{"compound": "ordered Ba₀.₅Ca₀.₅", "space_group": "Cmmm, orthorhombic", "system": "on the lattice of BaSr", "method": "r2SCAN+D3(BJ)", "N(E) within ~0.2 eV of EF [states/eV per atom]": 1.370, "average band velocity magnitude at EF [10⁵ m/s]": 2.622, "isotropically averaged Drude plasma energy [eV]": 2.314, "⟨ρλ⟩ (orientational average) [10⁻¹⁶ Ω m²]": 30.57}
{"compound": "zirconium ditelluride (ZrTe₂)", "space_group": "R3̄m, rhombohedral", "system": "+2.4% uniaxial strain along [11-20], other dimensions held", "method": "rVV10", "N(E) within ~0.2 eV of EF [states/eV per atom]": 0.279, "average band velocity magnitude at EF [10⁵ m/s]": 4.231, "strain energy Es [meV atom⁻¹]": 3.456, "applied uniaxial stress (σ > 0 for tension) [GPa]": 1.474}
{"compound": "A15 Zr₃Au", "method": "DFT (PBEsol)", "N(E) within ~0.2 eV of EF [states/eV per atom]": 1.033}
{"compound": "1T-TaTe2", "space_group": "P-3m1", "method": "HSE06+D3(BJ)", "N(E) within ~0.2 eV of EF [states/eV per atom]": 0.444, "average band velocity magnitude at EF [10⁵ m/s]": 6.946}
{"compound": "ordered Hf₀.₅Ti₀.₅Ge₂", "space_group": "Amm2, orthorhombic", "method": "AM05", "N(E) within ~0.2 eV of EF [states/eV per atom]": 0.320}
{"compound": "NbB₄", "space_group": "P6₃/mmc, hexagonal", "method": "DFT (PBEsol)", "N(E) within ~0.2 eV of EF [states/eV per atom]": 0.294}
{"compound": "ordered TiTa₀.₅Nb₁.₅", "space_group": "P3m1, trigonal", "system": "on the lattice of Ti2TaW3", "method": "DFT-LDA", "N(E) within ~0.2 eV of EF [states/eV per atom]": 1.387}
{"compound": "CdCu₂Zn₄", "space_group": "I4/mmm, tetragonal", "method": "HSE06 hybrid DFT", "remark": "doubtful: the k-mesh, or the interpolation on it, may be too coarse", "N(E) within ~0.2 eV of EF [states/eV per atom]": 0.223}
{"compound": "PtRh₃", "space_group": "Cmmm, orthorhombic", "method": "SCAN", "N(E) within ~0.2 eV of EF [states/eV per atom]": 1.416, "average band velocity magnitude at EF [10⁵ m/s]": 4.273}
{"compound": "Y2Cu2Zn", "space_group": "Immm", "system": "on the lattice of Y2Pt2Zn", "method": "DFT (PBEsol)", "N(E) within ~0.2 eV of EF [states/eV per atom]": 0.830, "isotropically averaged Drude plasma energy [eV]": 3.952, "⟨ρλ⟩ (orientational average) [10⁻¹⁶ Ω m²]": 12.95}
{"compound": "CaRuGa₂", "space_group": "P4/mmm, tetragonal", "method": "DFT-LDA", "N(E) within ~0.2 eV of EF [states/eV per atom]": 0.333, "average band velocity magnitude at EF [10⁵ m/s]": 5.026}
{"compound": "InGa₂B₂Bi₅", "space_group": "R3m, rhombohedral", "method": "r2SCAN+SOC", "N(E) within ~0.2 eV of EF [states/eV per atom]": 0.162}